DFT results

Sn (P4/nmm) | PBEsol | average DOS within approximately ±0.4 eV of the Fermi level 0.555 states/eV per atom | maximum phonon frequency at Γ (simulation cell) 120.9 cm⁻¹
Fe9Pt2Ge (Cmmm) | PET-OMat-S (machine-learned potential) | Hill shear modulus 25.79 GPa | VRH Young's modulus 72.94 GPa | VRH Poisson's ratio 0.414 | aggregate compressional wave velocity V_P 4.085 km/s | v_t (polycrystal) 1.566 km/s | Θ_D (elastic) 226.6 K